Computed values

crystal & case & method & remark & result \\
\hline
one Mn atom on defect-free freestanding single-layer 1T-ZrS$_2$ & - & HSE06+rVV10 on r2SCAN+rVV10 geometries & not checked against measurements & energy barrier for passing through the monolayer from the landing site 2.98 eV \\
surface reaction MoO(ads) → Mo(ads) + O(ads) on Si-terminated Mo$_3$Si(110) & - & harmonic transition-state theory on optB88-vdW//rev-vdW-DF2 & the same calculation in rev-vdW-DF2 missed its lab check on barriers; the saddle has no imaginary mode on a rigid slab & log₁₀ of the forward rate constant k$_f$ (s⁻¹) at 200 °C 3.2; log₁₀ of the forward rate constant k$_f$ (s⁻¹) at 300 °C 4.9; log₁₀ of the forward rate constant k$_f$ (s⁻¹) at 400 °C 6.1; log10 of the reverse rate coefficient in s⁻¹ per surface site at 300 °C, for unit coverages of the reacting species 10.2 \\
bare Ru(0001) & (benzene)(1,3-cyclohexadiene)ruthenium adsorbed on a full inhibitor layer of (dimethylamino)trimethylsilane (bound by SiMe3(NMe2) → SiC5H14N* + ½ H2; 1.9 per nm²), 1.57 nm² cell, gas at 10 Pa & transition-state theory on optB88-vdW//r2SCAN+rVV10 & not checked against measurements; with estimated vibrations & log10(θ) at adsorption-desorption equilibrium for the intact molecule, 250 °C, reactions ignored -7.4 \\
RuAl(110)/TiN(111) CSL heterointerface (N-terminated TiN) with interstitial B & one solute atom per 1.64 nm², matched at 13:21 surface cells, rotated by 11.3°, TiN strained by 1.7% and -1.2% & RPBE & not checked against measurements; an idealized interface, with no sites tried inside the TiN & E$_{seg}$ at the most stable site, relative to a bulk RuAl interstitial site (negative = bound) -0.88 eV \\
B on S's site in free-standing monolayer 2H-MoS2 & - & r2SCAN+rVV10 & not checked against measurements & formation energy when neutral (from α-B and α-S) 4.10 eV \\
gas-phase dissociative ionization e⁻ + MoCpH(CO)2 → MoCpH(CO)⁺ + CO + 2 e⁻ & - & r2SCAN-D4//ωB97X-D3(BJ) & not checked against measurements; a ground state's spin is unsure & E$_{th}$ (thermochemical, 0 K) 9.09 eV \\
gaseous TaH2F3⁻ & doublet, anion of: trifluorodihydridotantalum & ωB97X-D3(BJ) & - & Ta partial atomic charge (Hirshfeld) 0.35 e; charge on each hydrogen atom by Hirshfeld partitioning -0.21 e; algebraically smallest Hirshfeld charge of an individual fluorine atom -0.35 e; highest net charge on an individual fluorine atom from Hirshfeld population analysis -0.29 e; spin population (Hirshfeld) of the tantalum atom 0.87; Hirshfeld spin population ρ$_{spin}$ of each H 0.05 \\
H interstitial near the nitrided SiO$_2$/4H-SiC interface on the polar faces & 2.1 Å into the 4H-SiC from interface 2, the C face, (000-1), of 4H-SiC against nitrided SiO2, bonded to 1 C at charge +1, bonded to 1 C at charge -1 & r2SCAN & one site in one model; the same calculation in HSE06 missed its lab check & effective correlation energy U_eff at charge state 0 0.48 eV \\